We ran r2SCAN on Al1 C2 W1 (space group P3m1, No. 156) and found that its average volume per atom is 12.6 Å³ per atom. We ran mTASK on Cd1 Ge1 Se4 Zn1 (space group I-4, No. 82) and found that its calculated band gap E_g is 2.97 eV.